Crystal & Symmetry & System & Method & Result & measured \\
\hline
PbLi$_{2}$GeS$_{4}$ & I-42m & temperature: 300 & Boltzmann equation in PBEsol & isotropic average of κ$_{ph}$ at T = 300 K from the Peierls-Boltzmann equation at the PBEsol level 0.95 W m⁻¹ K⁻¹; lowest directional κ$_{L}$ at 300 K from the PBEsol phonon Boltzmann transport equation 0.82 W m⁻¹ K⁻¹; lattice thermal conductivity anisotropy κ$_{max}$/κ$_{min}$ at 300 K (PBEsol, BTE) 1.23; mean relative phonon linewidth at 300 K (BTE, PBEsol) 6.28 %; κ$_{C}$/(κ$_{P}$ + κ$_{C}$) at T = 300 K (PBEsol phonon BTE) 25.65 % & - \\
zircon-type lutetium orthovanadate & - & temperature: 300, grain: 20 & Boltzmann equation in PBEsol & isotropic average of κ$_{ph}$ at T = 300 K from the Peierls-Boltzmann equation at the PBEsol level 6.19 W m⁻¹ K⁻¹; lowest directional κ$_{L}$ at 300 K from the PBEsol phonon Boltzmann transport equation 5.76 W m⁻¹ K⁻¹; lattice thermal conductivity anisotropy κ$_{max}$/κ$_{min}$ at 300 K (PBEsol, BTE) 1.22; mean relative phonon linewidth at 300 K (BTE, PBEsol) 2.61 %; κ$_{C}$/(κ$_{P}$ + κ$_{C}$) at T = 300 K (PBEsol phonon BTE) 5.97 %; mean phonon thermal conductivity κ$_{ph}$ at 300 K and 20 nm grain size from the Boltzmann transport equation with PBEsol force constants 3.07 W m⁻¹ K⁻¹ & thermal conductivity = 8 W/(m K) (single crystal, along c, undoped, approximate literature average) \\